Task: estimate the PET-OMAD-S (machine-learned potential) result for rhombohedral AuSn2Sb (gold tin antimonide) in R-3m (under biaxial strain of +3% in the (0001) plane, other dimensions fixed) (remark: without LO-TO splitting).
Answer: highest phonon wavenumber at q = 0 (without LO–TO splitting) 105 1/cm

Q: What does PBEsol give for monoclinic Rb2NaGaI4 (rubidium sodium gallium iodide) in P2/m (at 4 GPa) (remark: without LO-TO splitting)?
A: The highest phonon wavenumber at q = 0 (without LO–TO splitting) is 174 1/cm.

Q: What does r²SCAN give for monoclinic Al2In2PSbAs2 in Pm (remark: without LO-TO splitting)?
A: The highest phonon wavenumber at q = 0 (without LO–TO splitting) is 383 1/cm.

Q: What does B3LYP give for Ga3AlP2Sb2 in Cmm2 (+1.5% uniaxial strain along [001]) (remark: without LO-TO splitting)?
A: The highest phonon wavenumber at q = 0 (without LO–TO splitting) is 367 1/cm.